compound & space group & case & functional & remark & result \\
\hline
amorphous In-Zn mixed oxide with a molar In-to-Zn ratio of 1:2 & - & O atom (neighbours In at 2.11 Å (which has 5 O), In at 2.14 Å (6 O), In at 2.14 Å (6 O), In at 2.27 Å (5 O)), defect-free, quenched sample 2 & r2SCAN ΔSCF & not checked against measurements; a learned potential made the glass & O 1s core-level binding energy shift relative to the O average in the defect-free film 0.14 eV \\
polar orthorhombic (Pca21) Hf0.5Zr0.5O2 with N on 6.25% of the anion sites and compensating vacancies on 3.12% of the O sites & - & stress-free, one quasi-random Hf16Zr16O58N4 cell, single domain, axis 1 the long one and 3 along the polarization as counted from fluorite & PBEsol & not checked against measurements & C44 72 GPa; C55 74 GPa; C66 100 GPa \\
the aqueous cleavage of the Si-O bond of Si(OH)3-OSiH3 (a cluster model of SiO2) by H2SO4 & - & 3 further explicit waters, etchant at 1 mol/L, its parts already together, associative path & ωB97M-V/SMD//B3LYP-D4 & this method missed its lab check & Gibbs free energy barrier at 25 °C (largest rise from the reactants or any preceding minimum) 65.8 kJ/mol; base-10 logarithm of the per-bond Eyring rate in s⁻¹ at 25 °C and a pre-associated etchant concentration of 1 mol L⁻¹ 1.3 \\
free-standing Hf$_{0.5}$Zr$_{0.5}$O$_{2}$ slab (parent phase: monoclinic P21/c, orientation: (001), cation layers: 6) & - & Hf and Zr in alternate planes, with 2 × (O added as a peroxide) on each face per 27 Å² cell & r2SCAN+rVV10 & not checked against measurements & mean cation Bader charge Q$_{B}$ in cation layer 1 from the higher-vacuum-level side 2.62 e; mean cation Bader charge Q$_{B}$ in cation layer 2 from the higher-vacuum-level side 2.66 e; mean cation Bader charge Q$_{B}$ in cation layer 3 from the higher-vacuum-level side 2.66 e; mean cation Bader charge Q$_{B}$ in cation layer 4 from the higher-vacuum-level side 2.66 e; mean cation Bader charge Q$_{B}$ in cation layer 5 from the higher-vacuum-level side 2.66 e; mean cation Bader charge Q$_{B}$ in cation layer 6 from the higher-vacuum-level side 2.62 e \\
gas-phase dissociative ionization e⁻ + InCl2(NEtMe) → InCl2⁺ + NEtMe + 2 e⁻ & - & - & r2SCAN-D4//ωB97X-D3(BJ) & not checked against measurements & 0 K thermochemical threshold energy 10.33 eV \\
w-AlN & - & Y$_{Al}$-V$_{Al}$ associate, net spin 1 μB at charge -2 and 0 μB at charge -3, in a metastable form at charge -3 & DD-r2SCAN & - & (-2/-3) CTL above the VBM 3.46 eV; (-2/-3) CTL below the CBM 3.19 eV \\
wurtzite GaN & - & Ge$_{N}$, charge +1, spin 1, about C3v symmetry, nucleus: Ga with 3 N at 1.94 Å and 1 Ge at 2.26 Å, 2.26 Å from the atom with the most spin & r2SCAN on HSE06 geometries & - & nuclear quadrupole coupling constant (NQCC) of gallium-69 -2.33 MHz; net unpaired spin inside the atomic Voronoi polyhedron -0.002 electrons \\
aqueous [Co(HO2)(H2O)5]²⁺ & - & octahedral, quintet, ligand bound by 1 O, protonated at O; ligand, in any protonation state: peroxide & ωB97M-V/SMD//B3LYP-D4 with no outer waters & a ligand is largely a radical, so the oxidation state is only formal & net atomic charge of cobalt from intrinsic atomic orbitals 1.44 e; HO$_{2}$ ligand charge (IAO) 0.00 e; average intrinsic atomic orbital (IAO) charge per coordinated water molecule 0.11 e; net atomic charge of the most positive H from IAO population analysis 0.448 e; spin population on Co 2.80 \\
gas-phase dissociative electron attachment e⁻ + 1,3,5-C6H3F3 → C6H2F3 (SMILES Fc1[c]c(F)cc(F)c1) + H⁻ & - & parent molecule: 1,3,5-trifluorobenzene & PBE0-D3(BJ)//ωB97X-D3(BJ) & not checked against measurements & 0 K thermochemical threshold energy 4.35 eV \\
NO/(2×1)-O/Mo(110) with half a monolayer of threefold-site O & - & coverage 0.89 per nm², intact & vdW-DF2 & a bond of the surface opens & shortest adsorbate–surface N–Mo distance 2.05 angstrom \\
Zr_Mo–H_ad complex in free-standing monolayer 2H-MoS$_{2}$ & - & - & HSE06 & the same atoms are lower as another defect; the spin is unsure; such sites, shapes and spins missed their lab check & μ$_{spin}$, net, at charge +1 2 Bohr magnetons \\
a-Al$_{2}$O$_{3}$ slab with 7.2 surface OH per nm² & - & reaction [C2H5O]* + Mo(cht)(CO)3 → [C2H5O]Mo(cht)(CO)2* + CO (Mo(cht)(CO)3 = tricarbonyl(cycloheptatriene)molybdenum) at a full inhibitor layer of ethanol (bound by EtOH + OH* → C2H5O* + H2O; 5.4 per nm²), less one molecule per cell,, 1.11 nm² cell, gas at 10 Pa & transition-state theory on HSE06-D3(BJ)//r2SCAN+rVV10 & not checked against measurements; a spectator ligand has slipped on or left its metal; from a constrained structure, not a true saddle; one patch of a glass that a learned potential made; the slab has a lower form; with estimated vibrations & E$_{a}$(from adsorbed state, 250 °C) in the Arrhenius rate law 1.39 eV; log10 of the rate constant from the adsorbed state in s⁻¹ at 250 °C -0.3; log10 of the reverse rate constant in s⁻¹ at 250 °C 10.6; base-10 logarithm of the reactive sticking coefficient, 250 °C -10.8 \\
conversion of AlH(N(CH$_{3}$)$_{3}$) adsorbed on W(110) into surface-bound Al(N(CH$_{3}$)$_{3}$) and one hydrogen adatom & - & - & harmonic transition-state theory on r2SCAN+rVV10//rev-vdW-DF2 & the same calculation in rev-vdW-DF2 missed its lab check on barriers & log10 k$_{f}$(200 °C) in s⁻¹ 12.7; log10 k$_{f}$(300 °C) in s⁻¹ 12.8; log10 k$_{f}$(400 °C) in s⁻¹ 12.9; log10 of the reverse reaction rate per site in s⁻¹ at unit coverages and 300 °C 10.5 \\
RhAl intermetallic & #221 & unsupported (110) film with a thickness of 0.63 nm, made, 3 atomic layers, with 8 O atoms/nm² adsorbed in an ordered layer on the top face, 300 K, current along [1-10] & RPBE on rescaled r2SCAN geometries & not checked against measurements & ballistic conductance per unit width 2.87 G₀/nm; ballistic electrical conductance divided by cross-section area 0.348 ×10¹⁵ S/m²; per-area ballistic conductance ratio (G/A)/(G/A)_bulk 0.828; conductivity relative to bulk at the same constant relaxation time 0.277; ballistic conductance normalised by that of the bare film for the same transport direction 0.525 \\
β-Si3N4(0001) with 6.0 NH2 and 6.0 NH per nm² & - & etch step (*N)2(*NH)SiF + HCOOH(g) → (*N)2SiF(OCHO)···*NH2 (HCOOH adding across the Si-N back bond (to *NH)), 1.50 nm² cell & ωB97M-V//r2SCAN+rVV10 & not checked against measurements & adsorption energy before reaction (negative if bound) -0.61 eV; reaction energy with the separated reactants as the zero of energy 0.48 eV; ΔE$_{rxn}$ (separated reactants → product, most favourable site found) 0.44 eV \\
formation of MoONCl$_{2}$* and HCl* from MoONCl$_{3}$* and H* on the (001) facet of β-Mo$_{2}$N terminated by both molybdenum and nitrogen & - & - & RPBE//rev-vdW-DF2 & this method puts whole depositions too far uphill & reaction energy with each species adsorbed separately 0.05 eV \\